tetragonal Ni₄MnCo₂Pd (P4̄m2)
functional: r2SCAN
calculated band gap: 0.00 eV

Fe₂STe, nanosheet, +4.8% uniaxial strain in its plane, at right angles to a shortest lattice vector, other dimensions held
functional: BLYP
density of electronic states g(E) within roughly 0.2 eV on either side of the Fermi level: 0.697 states/eV per atom

trigonal InGaSb₂ (P3m1)
functional: PBE+D3(BJ)
volume: 31.7 A^3/atom

monoclinic TaSbO₅ (Pm), -0.8% biaxial strain in the (100) plane
functional: LDA
calculated lowest direct bandgap: 2.417 eV